compound & symmetry & system & method & E$_{f}$ [eV atom⁻¹] & expt. \\
\hline
CuGa$_{7}$Al$_{8}$Sb$_{16}$ & P1 & - & HSEsol & -0.18 & - \\
ordered Sb$_{2}$Te$_{2.5}$Se$_{0.5}$ & P2/m & - & r2SCAN+rVV10 & -0.16 & - \\
Ca3TlN & Pm-3m, no. 221 & - & r2SCANh & -0.75 & - \\
BaSn$_{2}$S$_{5}$ & Pccn & - & r2SCAN & -1.02 & - \\
InSbSe & Pnma & - & vdW-DF3-opt2 & -0.29 & - \\
CrNbI$_{6}$ & R3 & - & r2SCAN & -0.62 & - \\
SrCuTe2 & P21/c & - & r2SCAN & -0.93 & - \\
ordered GeTe$_{0.5}$Se$_{0.5}$ & R$\bar{3}$m & - & HSE06+D3 & -0.13 & - \\
Ba$_{3}$Co$_{2}$O$_{7}$ & Ccce & - & r2SCAN & -2.09 & - \\
Y$_{8}$Sc$_{7}$GaO$_{24}$ & P$\bar{1}$ & - & r2SCAN0 & -3.81 & - \\
alpha-sodium metaaluminate & - & without spin polarization & r2SCAN+rVV10 & -2.84 & NaAlO2 (Pna21): formation enthalpy = -1137.3 kJ/mol (298 K) \\
Zn2InPN4 & I-4 & - & HSE06 & -0.32 & - \\
Ga$_{4}$GeSb$_{2}$Se & I$\bar{4}$2m & - & r2SCAN & -0.27 & - \\
Ta$_{4}$Mo$_{3}$Ir & Pmmm & - & r2SCAN & -0.36 & - \\
monticellite (calcium magnesium orthosilicate) & - & - & r2SCAN & -3.23 & formation enthalpy = -2261.9 kJ/mol (298 K) \\
GdNi(SO$_{4}$)(OH)$_{3}$ & Pnma & - & r2SCAN+U & -1.91 & - \\